Simulation summary

Task: estimate the HSE06 result for B2GaInN4 (space group I-42m).
Answer: second-order elastic constant C33 476.4 GPa, second-order elastic constant C44 165.2 GPa, isotropic Poisson ratio (VRH) 0.252, estimated Vickers hardness (empirical correlation) 22.49 GPa, longitudinal acoustic velocity (polycrystalline average) 8.668 km s⁻¹ and polycrystalline transverse sound velocity 4.994 km s⁻¹

Task: estimate the HSE06 result for PdTa3 (space group Cmmm) (at 8 GPa).
Answer: V/N 16.5 Å^3/atom

Q: What does r2SCAN give for NaCdI3 (space group R-3) (-2% biaxial strain in the (0001) plane)?
A: The V/N is 35.9 Å^3/atom.

Q: What does r2SCAN give for Li2MgSnS4 (space group Pc)?
A: The average nearest-neighbor distance at the 4-coordinate Mg site is 2.446 angstrom.

Q: What does r2SCAN give for AlBi2FeO6 (space group P4/mmm)?
A: The reflectivity R(λ = 589 nm) is 27.76 %, the n at 589 nm is 3.227, the optical constant k at λ = 589 nm is 0.024, the n at 193 nm is 1.773 and the optical constant k at λ = 193 nm is 2.224.

Q: What does PBEsol give for Cd2FeNiZn4 (space group P4/mmm)?
A: The theoretical density is 8.729 g/cc, the mean nearest-neighbour (NN) spacing is 2.719 angstrom, the a-axis length is 5.443 angstrom, the c lattice constant is 3.857 angstrom and the average nearest-neighbor distance at the 12-coordinate Fe site is 2.726 angstrom.

Task: estimate the PET-OMat-S (machine-learned potential) result for CTa3 (space group Cmcm).
Answer: lowest ω_opt(Γ) (< 0 if imaginary) 80.94 1/cm

Task: estimate the r2SCAN result for BaO3Ti (space group Pm-3m) (at 12 GPa).
Answer: incompressibility 232 GPa
In the lab, BaO3Ti (cubic perovskite, Pm-3m) at ambient pressure shows a bulk modulus of 200 GPa.